Simulation summary

At the DFT (r2SCAN) level, Ge<sub>7</sub>Ir<sub>3</sub> (space group Im-3m) shows a shear modulus of 100 GPa and a Young's modulus of 250 GPa.
At the hybrid DFT (HSE06) level, 10H-zinc sulphide shows a complexity factor of the holes in HSE06 of 1.2, a hole mass in HSE06, in the lightest direction of 1.21 mₑ, a hole mass in HSE06, in the heaviest direction of 1.33 mₑ, a least vertical distance from the holes' band to the next, near its edge, in HSE06 of 0.00 eV, an assured complexity factor of the holes in HSE06 of 1.2 and an assured density-of-states mass of the holes in HSE06 of 1.40 mₑ.
According to DFT (r2SCAN), a (11-20)-oriented Co<sub>4</sub>Fe<sub>3</sub>Ge surface (space group R-3m) has a work function of 4.8 eV.
According to DFT (r2SCAN), Ba<sub>2</sub>LiSn<sub>6</sub> (space group Cmmm) has a shear modulus of 16 GPa and a Young's modulus of 42 GPa.
According to Boltzmann equation in r2SCAN+rVV10, Ca<sub>2</sub>P<sub>2</sub>Se<sub>6</sub> (space group P2<sub>1</sub>/c) has a share of the lattice thermal conductivity that is tunnelling between modes at 300 K by the Boltzmann equation in r2SCAN of 14.25 %, a ratio of the best direction's lattice thermal conductivity to the worst's at 300 K by the Boltzmann equation in r2SCAN of 1.25, a lattice thermal conductivity in its worst direction at 300 K by the Boltzmann equation in r2SCAN of 0.99 W/(m K), a mean width of the phonons, as a share of their frequency, at 300 K by the Boltzmann equation in r2SCAN of 2.52 % and a mean lattice thermal conductivity at 300 K by the Boltzmann equation in r2SCAN of 1.15 W/(m K).
At the DFT (PBEsol) level, sinoite (disilicon dinitride oxide) shows a density of 2.78 g/cm³ and an energy above competing phases of -22 meV/atom. In the lab, it shows a density of 2.81 g/cm³ (orthorhombic, theoretical density).
According to r2SCAN+U, FeMg<sub>2</sub>O<sub>4</sub> (space group Cmmm) has a net magnetic moment of 0.0 μB/atom.
According to DFT (r2SCAN), cubic europium(II) fluoride has a free path beyond which half of the heat is carried at 300 K by the Boltzmann equation in r2SCAN of 26.2 nm and a share of the heat-carrying phonons' scattering that is by four-phonon collisions at 300 K by the Boltzmann equation in r2SCAN of 7.6 %.
According to r2SCAN, with independent particles, CaGe<sub>3</sub>Mg<sub>2</sub>Ni (space group C2/m) has a film's extinction coefficient k at 193 nm of 2.10, a film's refractive index n at 193 nm of 1.06 and a thickness for an optical density of 3 at 193 nm of 53 nm.
At the r2SCAN+rVV10 level, La<sub>3</sub>SbSi (space group Cmmm) shows a theoretical band gap of 0.0 eV.
At the hybrid DFT (HSE06) level, Sc2GeSe (space group R-3m) shows a free path beyond which half of the heat is carried at 300 K by the Boltzmann equation in HSE06 of 21.7 nm and a share of the heat-carrying phonons' scattering that is by four-phonon collisions at 300 K by the Boltzmann equation in HSE06 of 8.8 %.
According to DFT (r2SCAN), OSeZr (space group P2<sub>1</sub>3) has an electronic permittivity by r2SCAN of 8.21.